iridium dioxide (IrO₂) (space group P4₂/mnm, no. 136), P replacing Ir, substitution level 1/8 by DFT-PBEsol -> electronic density of states near the Fermi level (within about 0.4 eV) 0.384 states/eV per atom